First-principles data

Sr2Au3Ag in Cm was studied in PBEsol, where its N(E) within ~0.2 eV of EF equals 0.311 states/eV per atom, its G_Hill equals 21.72 GPa, its Hill-averaged Young's modulus equals 58.58 GPa, its isotropic Poisson ratio (VRH) equals 0.349, its polycrystalline longitudinal elastic wave velocity vl equals 3.039 km/s and its speed of sound (shear waves, polycrystal) equals 1.465 km/s.
intermetallic Zr₄TiIn₅ in P4/mmm was studied in PBEsol, where its lowest q = 0 optical phonon frequency ν_opt (minus sign if imaginary) equals 48.29 cm⁻¹.